Simulation summary

When an interstitial magnesium atom in zircon-type ZrSiO4 is calculated with r²SCAN, the Bader charge on Mg for defect charge state q = +2 is 1.73 e, the Bader charge on Mg for defect charge state q = +1 is 1.73 e and the Bader charge on Mg for defect charge state q = 0 is 1.74 e.